Simulation summary

1. N2O adsorbate on a clean InP(110) substrate, not dissociated, surface concentration 0.68E14 cm-2: r²SCAN+rVV10 (remark: at best metastable, as a reacted form is lower in r2SCAN+rVV10) minimum N-In distance between adsorbate N and surface In 2.65 Å, largest Δr(N–O) upon adsorption -0.010 Å, largest Δd(N-N) on adsorption 0.000 Å
2. NH3 adsorbed on bare bixbyite In2O3(111), coverage 0.56 per nm², intact: r²SCAN+rVV10 minimum N-In distance between adsorbate N and surface In 2.33 Å, largest Δr(N–H) upon adsorption 0.003 Å